Crystal, Space group, Case, Method, Result
InLa2Ge, #11, -, DFT-r2SCAN, formation energy -0.81 eV per atom
GaAu5Mg, #123, -, DFT-r2SCAN, states at Fermi level with spin-orbit coupling 0.34 per eV per atom
NbLaCa2O6, #146, -, DFT-r2SCAN, elastic constant (C11) 222 GPa; elastic constant (C12) 111 GPa; elastic constant (C13) 79.1 GPa; elastic constant (C33) 152 GPa; elastic constant (C44) 47.5 GPa; elastic constant (C14) 6.0 GPa
KCuZrTe2S, Cmcm, -, r2SCAN+rVV10, interband ε2 (0.5 eV) 12; interband ε2 (0.75 eV) 6.8; interband ε2 (1 eV) 3.5; interband ε2 (1.25 eV) 3.9; interband ε2 (1.5 eV) 3.6; interband ε2 (2 eV) 8.5
InAuMg, #216, -, DFT-r2SCAN, bulk modulus 74 GPa
Sr6Sb2N, #14, 121Sb Mössbauer spectrum, r2SCAN+rVV10, isomer shift against InSb (Sb) 1.21 mm/s; quadrupole coupling (Sb) -2.54 mm/s; field gradient Vzz (Sb) 5.78 ×10²¹ V/m²; field gradient's asymmetry (Sb) 0.68
Cu2BaSiSeS3, #1, -, DFT-r2SCAN, calculated least direct gap 1.90 eV
Au3In2Bi2, C2/m, -, r2SCAN+rVV10, mean Bader charge (Au) -0.66 e; mean Bader charge (In) 0.57 e; mean Bader charge (Bi) 0.42 e